- (H3O)LiSO4 [Pna21]: r2SCAN enthalpy of formation -1.45 eV/atom
- Sc4SbS2 [Cmcm, no. 63]: r2SCAN enthalpy of formation -1.58 eV/atom